Computed values

With rev-vdW-DF2 on r2SCAN+rVV10 geometries, we obtain for one S atom on free-standing monolayer h-BN with a six-atom hole (one ring) whose 6 rim atoms each carry one H (remark: r2SCAN+rVV10 missed the one such barrier measured; bonds of the sheet break open; the atom probably desorbs more easily than it passes; partly strain, at r2SCAN+rVV10's lattice constant) an energy barrier from its landing spot through the sheet to the opposite side of 1.92 eV.
With TASK, we obtain for V_Ge near the interface of HfO2/SiO2 on Si0.75Ge0.25(001) strained to Si (7.3 Å deep in Si0.75Ge0.25, measured from interface 4 (lower (001) face of Si0.75Ge0.25 against SiO2), 1 Ge + 3 Si neighbours) (remark: one site in one model; one charge is only metastable; a nearby site is lower; a lower state of another sort isn't counted; not converged with the cell's size; the same calculation in HSE06 missed its lab check) a +2/+1 trap level above the Si0.75Ge0.25 valence band edge of -0.58 eV.
Calculations on Mo_3 cluster on monolayer MoTe2 with r2SCAN+rVV10 (remark: this method missed its lab check; reactions weren't searched for, so a lower one may exist) yield an energy of a surface-bond-breaking form relative to the ground-state intact form of -7.99 eV.
Calculations on gaseous Te(CF3)Cl (name: chloro(trifluoromethyl)tellurium) with G0W0@ωB97X-D3(BJ)//ωB97X-D3(BJ) yield a BE of occupied level 1 (levels counted from the highest, degeneracies grouped) of 9.1 eV.
Calculations on the point defect Pt_Zr in m-zirconium oxide (charge +1, spin 1/2, about C1 symmetry, nucleus: Pt with 6 O at 1.93 to 2.10 Å, part of the defect, 1.93 Å from the atom with the most spin) with r2SCAN on HSE06 geometries (remark: transition-metal guests' couplings missed their lab check; the orbital term is left out, and may be large; in a test radical the isotropic part was over 25% off the all-electron value) yield an anisotropic ¹⁹⁵Pt hyperfine coupling constant b (A∥ = a + 2b) of -137 MHz.
With r2SCAN, we obtain for the Mg_Al-B_Al complex in AlN (aluminum nitride) (net charge -1 e) (remark: such values missed their lab check) an initial-state ΔBE(N 1s) vs. defect-free crystal (single atom at r = 3.4 Å from defect center) of -1.11 eV and an initial-state ΔBE(N 1s) vs. defect-free crystal (single atom at r = 3.5 Å from defect center) of -0.61 eV.
With PBEsol, we obtain for the band of the symmetric Rh-C stretch of CH bonded to two C and Rh (mixed with the skeletal bend at CH bonded to two C and Rh; 2 modes per cell) at the reacting site before the step C5H5* + H* → CpH (earlier: CpH dissociates at a bond to H) on clean (111) surface of rhodium (cell covering 1.0 square nanometres) an average length of the bonds undergoing the stretching vibration of 2.165 Å.
Calculations on the reaction MoCp2Cl2* → Mo(cyclo[CCHCHCHCH])CpCl2* + H* on Mo(110) precovered with 11.4 O per nm² (1.75 nm² of surface per periodic cell) with harmonic transition-state theory on rev-vdW-DF2 (remark: this method missed its lab check on clean surfaces' barriers; the layer has a lower arrangement that the search missed; the layer rearranges into a higher form than its reference, and a lower one may exist; may be too fast, as any rise to the separated fragments isn't counted) yield a log10 of the rate constant of the forward reaction in s⁻¹ at 200 °C of -1.5, a log10 of the rate constant of the forward reaction in s⁻¹ at 300 °C of 1.0 and a log10 of the rate constant of the forward reaction in s⁻¹ at 400 °C of 2.7.
Calculations on monolayer Ga2SeTe2 in the α-In2Se3 structure with atomic sequence Te–Ga–Se–Ga–Te from bottom to top (in a form with sixfold metals and the middle anion centred (AbCaB), on its own relaxed lattice) with LDA (remark: not checked against measurements; the gap closes away from the polar form, so it's sensitive to the k-mesh) yield an E − E_polar of 295.18 meV per 5-atom cell.
Calculations on N:HfO2 (antipolar Pbca, N on 3.12% of anion sites, compensating V_O on 1.56% of O sites) (in-plane lattice fixed to that of the (001)-oriented polar phase under 0% biaxial strain, own lowest-energy orientation, Hf32O61N2 supercell) with r2SCAN+rVV10 (remark: not checked against measurements) yield a shortest axis of the pseudocubic unit cell of 5.020 Å, a length of the middle pseudocubic axis of 5.057 Å and a longest pseudocubic axis of 5.227 Å.
With optB86b-vdW on r2SCAN geometries, we obtain for Sc on W's site in W2C in P-31m (rich limits set by the pure elements or spontaneous vacancies, ignoring other compounds) (remark: not checked against measurements) a defect formation energy of dissolved Sc, W-rich chemical potentials, bulk Sc reference of -1.58 eV and a defect formation energy of dissolved Sc, C-rich chemical potentials, bulk Sc reference of -1.66 eV.
Calculations on the band of the umbrella of CH3 bonded to Al (one mode per cell) at the reacting site before the step O-AlMe(OiPr)* + H2O → O-Al(OH)(OiPr)* + CH4 (earlier: AlMe2(OiPr) monomer binds at O-H and loses Me as CH4) on amorphous InGaZnO4 with a surface OH density of 6.9 nm⁻² (cell covering 1.2 square nanometres) with PBEsol (remark: not checked against measurements; one small patch, and a learned potential made the glass) yield an IR intensity per cell with the field normal to the surface of 12 km/mol.
Calculations on Co interstitial in a-MgSiO3 (q = -1, midgap Fermi level, mean over the most stable site in each supercell) with PBEsol on r2SCAN geometries (remark: not checked against measurements; a learned potential made the glass; the glass settled further in some cells) yield a heat of solution relative to bulk Co of 4.42 eV and an E_sol vs. isolated Co atom of -1.40 eV.
Calculations on an N vacancy with added 2 F near the interface of Al2SiO5 on GaN(0001) (1.5 Å into the GaN from interface 1, the Ga face, (0001), of GaN against Al2SiO5) with r2SCAN (remark: one site in one model; shallow levels aren't counted) yield a defect charge q stable over the whole GaN bandgap of 1 e.
Calculations on the loss of one Cl atom from adsorbed SiHCl to the Co/Si-terminated CoSi2(110) surface, leaving SiH* and Cl* with harmonic transition-state theory on optB88-vdW//rev-vdW-DF2 (remark: the same calculation in rev-vdW-DF2 missed its lab check on barriers) yield a log10 of the rate constant of the forward reaction in s⁻¹ at 200 °C of 8.9, a log10 of the rate constant of the forward reaction in s⁻¹ at 300 °C of 9.5, a log10 of the rate constant of the forward reaction in s⁻¹ at 400 °C of 10.0 and a 300 °C reverse rate constant per site at unit coverages, log10(k/s⁻¹) of 7.6.
Calculations on the aqueous ligand substitution [WO3(OH)]⁻ + C4H6O5 → [WO2(C4H4O5)(OH)]⁻ + H2O (ligand, in any protonation state: L-malate) with DLPNO-CCSD(T)/CBS//B3LYP-D4 plus ωB97M-V/SMD solvation with no outer waters (remark: not checked against measurements, and ωB97M-V/SMD's mean absolute error on binding constants is 9.3 log units) yield a logarithmic equilibrium constant log K at 25 °C of 6.7.
With HISS + one-dimensional multiphonon theory with HSE06 coupling, we obtain for the point defect C_O in ordered Hf0.5Zr0.5O2 in Pc, No. 7 (on the O sublattice with 2 Hf and 2 Zr neighbours, average bond length 2.19 Å, total magnetization 1 μB for q = -1 and 0 μB for q = -2) (remark: one charge is never the lowest (negative U); such values missed their lab check badly, and real capture can be far faster) a σn(T = 300 K) for direct multiphonon capture of an electron at a defect of charge -1 of 5.1e-24 cm².
With RPBE//r2SCAN+rVV10, we obtain for the reaction O-W(NtBu)2(NMe2)* + H → O-W(NtBu)2(NMeCH2)* + H2 (hydrogen abstraction by a radical; following O-H* + W(NtBu)2(NMe2)2 → O-W(NtBu)2(NMe2)* + HNMe2; the grafted W is bonded to one O of the surface) on α-cristobalite SiO2(101) surface with 4.9 single silanol groups/nm² (calculated in a cell of 1.63 square nanometers) (remark: not checked against measurements; no other adsorption site was searched) an E(pre-reaction complex) − E(surface) − E(gas-phase reactant) of 0.07 eV.
With HSE06, we obtain for Ba on Al's site in Al8SbAs7 in F-43m (an ordered alloy, on the 16e site with 4 As neighbours at a mean 2.48 Å) (remark: this charge state isn't settled) a d_min(Ba–As), q = +1 of 2.93 Å and an off-center displacement of Ba (charge state +1) of 1.01 Å.
With ωB97X-D3(BJ), we obtain for an intermediate of the gas-phase ligand exchange TiHI3 + BH3 → TiH2I2 + BH2I (singlet, with both the old and the new bonds) a B-I internuclear distance for the bond formed in going from reactants to products of 2.28 Å and a Mayer bond order of the new B–I bond made by the reaction of 0.78.
With r2SCAN, we obtain for an H atom (of a hydroxyl; nearest O at 0.967 and 2.51 Å; its O has Ga at 1.90 Å (which has 4 O), Ga at 1.95 Å (5 O)) at interstitial H (charge +1; as a hydroxyl; nearest metals Ga at 2.4 Å, Ga at 2.5 Å, Zn at 2.9 Å, In at 3.1 Å and Ga at 3.2 Å) in non-crystalline In–Ga–Zn oxide with [In]:[Ga]:[Zn] = 1:2:1 (remark: such values missed their lab check, which had only other elements; a learned potential made the glass) a NQCC C_Q for ²H of 0.295 MHz and an electric field gradient asymmetry parameter of 0.08.
Calculations on a Zn atom (bonded to 5 O at 1.96 to 2.34 Å) in amorphous Ga-Zn mixed oxide with a molar Ga-to-Zn ratio of 1:1 (defect-free, melt-quenched sample 4) with r2SCAN with semicore states (remark: such values missed their lab check; a learned potential made the glass) yield a C_Q(⁶⁷Zn) of 14.4 MHz.
With harmonic transition-state theory on rev-vdW-DF2, we obtain for the surface reaction SiBrN(CH3)2* → N(CH3)2* + SiBr* on tetragonal MoSi2(110) (Mo/Si termination) (remark: this method missed its lab check on barriers) a log10 of the rate constant of the forward reaction in s⁻¹ at 200 °C of 4.6, a log10 of the rate constant of the forward reaction in s⁻¹ at 300 °C of 6.2, a log10 of the rate constant of the forward reaction in s⁻¹ at 400 °C of 7.3 and a 300 °C reverse rate constant per site at unit coverages, log10(k/s⁻¹) of 6.4.
Calculations on an O atom (in CH3O3S; bonded to S, and to Y of the surface; one of 3 alike) of the adsorbed product of the step OH* + MeSO3H → O3SMe* + H2O on surface-hydroxylated bixbyite-structured Y2O3(111) bearing 3.1 bridge-bonded OH per nm² (coverage = 0.52/nm2) with r2SCAN on r2SCAN+rVV10 geometries (remark: the product may have lower forms) yield a Bader effective charge of oxygen in the ground state of -1.39 e, a final-state Bader charge of O, including the core-hole charge of -0.78 e, a change in adsorbate Bader electron population from the ground state to the core-hole state (overestimates electron transfer) of 0.12 and an initial-state ΔBE(O 1s) range across like atoms (max − min) of 0.10 eV.